| formula | symmetry | case | functional | result |
|---|---|---|---|---|
| Bi4SnTe7 | P-3m1 | (0001) surface, ending in Te over Bi, Te and Bi, from the bulk band edges | DFT-HSE06 | E_vac − E_CBM 4.39 eV |
| Ba3ThSe5S2 | Imm2, no. 44 | As incorporated on the S sublattice | DFT-HSE06 | trap level Et − Ev (1+/0) 1.05 eV; trap depth Ec − Et (1+/0) 1.43 eV; trap level Et − Ev (0/1-) 1.22 eV; trap depth Ec − Et (0/1-) 1.26 eV |
| Sc2Rh5AlB2(110) surface | P4/mbm, no. 127 | outermost layer Sc (out of ScRh2), subsurface 2 Rh | DFT-r2SCAN | electron work function 4.36 eV |
| pabstite (BaSnSi3O9) | - | Sb incorporated on the Sn sublattice | r²SCAN with HSE06 band edges | PL FWHM (300 K, hole capture, initial charge -1) 0.82 eV |